Computed values

gas-phase dissociative electron attachment e⁻ + GeMe3(StBu) → GeMe3⁻ + StBu; ωB97M-V//ωB97X-D3(BJ) (remark: not checked against measurements); thermochemical threshold Eth(0 K) 2.18 eV
alpha-quartz O2Si, B-on-Si substitution next to a C-on-O substitution (B_Si–C_O), charge -1, spin 1, about C1 symmetry, nucleus: O with 1 B at 1.47 Å and 1 Si at 1.58 Å, 2.48 Å from the atom with the most spin; HSE; ¹⁷O Fermi contact term -14.2 MHz; ¹⁷O dipolar hyperfine coupling T (A∥ = a_iso + 2T) -3.60 MHz; quadrupolar coupling constant χ of oxygen-17 -6.02 MHz; η 0.23; atomic spin population (Voronoi partitioning) 0.048 electrons; site-projected net spin of s character (PAW sphere) 0.004 electrons
Mo((CH3)3CN)2(N(CH3)2)2 adsorbed on Mo(110) precovered with 3.4 N(CH3)2 per nm², 1.75 nm² cell; RPBE//rev-vdW-DF2 (remark: the same calculation in rev-vdW-DF2 missed its lab check on clean surfaces); adsorption energy (negative values indicate binding) 1.30 eV
unsupported (100) nanosheet comprising 2 cationic layers of orthorhombic Pca21-Hf0.5Zr0.5O2, polar axis c, Hf and Zr in alternate planes, bare, faces named by its polarization as cut; r2SCAN+rVV10 (remark: not checked against measurements; the film left that phase as it relaxed, and what it became depends on the search); average net cation charge from Bader analysis in cation layer 1, counted from the face with positive bound charge 2.59 e; average net cation charge from Bader analysis in cation layer 2, counted from the face with positive bound charge 2.59 e